DFT results

amorphous SiO2 with 4.1 OH/nm², reaction O-H* + RuO4 → O-RuO3(OH)* at a full inhibitor layer of butanoic acid (bound by nPrCOOH + OH* → C4H7O2* + H2O; 3.4 per nm²), 1.45 nm² cell | optB88-vdW//r²SCAN+rVV10 (remark: not checked against measurements; an unconfirmed saddle; one patch of a glass that a learned potential made; the slab has a lower form) | ETS relative to the separated reactants 1.38 eV | energy barrier with respect to the adsorbed state 1.98 eV | change in transition-state energy on inhibition, inhibited minus uninhibited, most favourable site on each surface 0.84 eV